DFT results

Task: estimate the HSE06 result for an Ag_Si center in silicon (charge -1, spin 1, about C3v symmetry, nucleus: Ag with 4 Si at 2.41 to 2.46 Å, part of the defect and with the most spin) (remark: the ground state is unsure).
Answer: Voronoi atomic spin population ρ 0.318 electrons, integrated s spin density inside the atomic PAW sphere -0.004 electrons, p contribution to the site's PAW-sphere spin magnetisation 0.054 electrons and integrated d spin density inside the atomic PAW sphere 0.068 electrons